Crystal; Space group; System; Method; Remark; Result; measured
Bi3Zn2Ba4Sb; Cm; -; r2SCAN meta-GGA; -; calculated band gap Eg 0.20 eV; -
CdZnPtPd3; I4/mmm; -; r2SCAN meta-GGA; -; ΘD (elastic) 275.6 K; -
BiMnO4; -; (110)-oriented slab, thickness ≈ 8 Å, indices referred to the ordered cell, Se substituted for the outermost O; r2SCAN meta-GGA; -; net spin moment 0.56 Bohr magnetons per atom; -
Sc2Ag2Cr3WO16; P-4m2; -; r2SCAN meta-GGA; -; electron effective mass 1.77 mₑ; -
YCuBi2; P4/nmm; -; r²SCAN+SOC; doubtful; D(E) averaged from about 0.2 eV below to about 0.2 eV above EF 0.290 states/eV per atom; -
In3PtY4; P4/mmm; (110) face, thickness t = 10.0 Å; r2SCAN meta-GGA; -; specific surface energy 0.93 J/m^2; -
PdCu4In; F-43m; -; DFT (PBEsol); -; D(E) averaged from about 0.4 eV below to about 0.4 eV above EF 0.367 states/eV per atom; -
IrRuMgGe; F-43m; Sn_Mg, 1 of 8 replaced; r2SCAN meta-GGA; -; D(E) averaged from about 0.4 eV below to about 0.4 eV above EF 0.254 states/eV per atom; -
Ni4Cr; I4/m; (110) face, thickness t = 7.8 Å; HLE17; -; vacuum work function 4.92 eV; -
Al5AuRu4; P4/mmm; (110) face, thickness t = 6.4 Å; PET-OMat-S (machine-learned potential); -; specific surface energy 1.81 J/m^2; -
Ni2RhSc3SiGe2; Amm2; -; DFT (PBEsol); -; "D(E) averaged from about 0.4 eV below to about 0.4 eV above EF 0.526 states/eV per atom; E_mix (ref. Sc3RhNi2Ge3 and Sc3RhNi2Si3, both Amm2) -21.87 meV/atom"; -
rubidium chloride; R3m; S_Cl (site 2 of 2), 1 of 14 replaced; r2SCAN meta-GGA; -; "calculated widest gap in the density of states around EF 3.095 eV; calculated HOMO-LUMO gap 1.085 eV"; undoped RbCl (NaCl structure, Fm-3m): band gap = 8.5 eV
Al3ZnSc2; P6_3/mmc; -; HISS; -; D(E) averaged from about 0.4 eV below to about 0.4 eV above EF 0.519 states/eV per atom; -
NbNa3Se4; I-43m; (001) face, thickness t = 18.4 Å; AM05; doubtful: it includes the strain energy of another functional's geometry; specific surface energy 0.19 J/m^2; -
Ga3ZnPt4La2; P-4m2; -; HISS; -; D(E) averaged from about 0.4 eV below to about 0.4 eV above EF 0.528 states/eV per atom; -
Cu5NiPt2; R3m; -; PBEsol+DMFT; -; "long-time d-shell moment in the paramagnet (maximum over sites) 0.480 μ_B; largest instantaneous d-shell magnetic moment 1.047 μ_B; mass enhancement m*/m 1.725"; -